Compound & Space group & Case & Method & Result \\
\hline
cobalt (Co) & P6$_3$/mmc, no. 194 & triangular cluster of 6 Co adatoms on the (0001) surface, unreconstructed, one layer high on the crystal's own sites, 6×6 cell, bounded by A steps (square microfacets) & PBEsol & energy released on atomic relaxation 0.30 eV; average bond length in the island 2.398 angstrom; mean height relative to the bare terrace 1.82 angstrom; average magnetic moment per island atom 1.86 μ_B \\
rhodium metal (Rh) & Fm$\bar{3}$m, no. 225 & triangular cluster of 10 Rh adatoms on the (111) surface, unreconstructed, one layer high on the crystal's own sites, 6×6 cell, bounded by A steps (square microfacets) & PBEsol & energy released on atomic relaxation 0.52 eV; average bond length in the island 2.598 angstrom; mean height relative to the bare terrace 2.08 angstrom \\